DFT results

crystal & space group & system & method & result \\
\hline
FePt2 & P63/mmc & - & PBEsol+DMFT & highest long-lived on-site d-electron moment in the paramagnetic (PM) phase 2.849 μB; largest unscreened (instantaneous) d-shell local moment 2.998 μB \\
Al1 Co5 Pt1 W1 & Amm2 & - & PBEsol+DMFT & highest long-lived on-site d-electron moment in the paramagnetic (PM) phase 0.598 μB; largest unscreened (instantaneous) d-shell local moment 1.563 μB; quasiparticle mass enhancement factor m*/m$_b$ 1.712 \\
O3 V1 Zn1 & Cmcm & (010) slab, 5.1-Å-thick slab & PBEsol+DMFT & highest long-lived on-site d-electron moment in the paramagnetic (PM) phase 1.032 μB; largest unscreened (instantaneous) d-shell local moment 1.626 μB \\
Cr2 Mo1 N4 V1 & P$\bar{6}$m2 & Al incorporated on the Cr sublattice, Al doping level: 12.5% & PBEsol+DMFT & highest long-lived on-site d-electron moment in the paramagnetic (PM) phase 2.258 μB; largest unscreened (instantaneous) d-shell local moment 2.667 μB \\